| Formula | Space group | Case | Method | Lowest optical phonon at the zone centre (negative if imaginary) [cm⁻¹] |
|---|---|---|---|---|
| K₃SbTe₄ | I-43m | - | MACE-MPA-0 (machine-learned potential) | 30.68 |
| SnHfO₄ | Cmmm | - | PBE | 118.9 |
| ordered Ge₀.₆₂₅Si₀.₃₇₅ | P3m1 | +1.2% [1-100] uniaxial strain | Tersoff (force field) | 72.84 |
| Pd₂MgNiO₄ | C2/m | - | PET-OMat-S (machine-learned potential) | 102.7 |
| Y₆ScAlN₈ | C2/m | - | PET-OMat-S (machine-learned potential) | -81.47 |
| BaMgGe | F-43m | - | r²SCAN | 145.7 |
| CeRu₂Si₂ | I4/mmm | - | PBE | 114.1 |
| In3Ga4P7 | R3m | - | GFN1-xTB (tight binding) | 31.06 |